Cs2CaScBr6 (space group P-6m2) / r2SCAN+rVV10 / net magnetic moment μ: 0.00 μB per atom
Na2InBi (space group Fm-3m) / r2SCAN meta-GGA / mass density: 5.59 g/cm³ / cohesive energy Ec: 2.03 eV atom⁻¹ / DOS at the Fermi level: 0.01 per eV per atom
Ag2BaS2 (space group P-3m1) / HSE06 hybrid DFT / calculated smallest direct gap: 1.97 eV
NiCoMoO6 (space group P312) / r2SCAN+U / ΔEf: -1.34 eV atom⁻¹
ordered Rb0.5Na0.5MnO2 (space group C2/m) / r2SCAN+U+rVV10 / cell volume per atom: 12.2 Å^3/atom
Cs2BaSrI6 (space group R3) / r2SCAN+rVV10 / mass density: 3.95 g/cm³ / energy above the lowest-energy combination of other phases: 60 meV atom⁻¹ / cohesive energy Ec: 3.34 eV atom⁻¹
YbHfTa2Ge2 (space group P4mm) / r2SCAN meta-GGA / ΔEf: -0.53 eV atom⁻¹
LiVF3 (space group Cmc21) / r2SCAN+U / mass density: 3.40 g/cm³ / energy above the lowest-energy combination of other phases: 26 meV atom⁻¹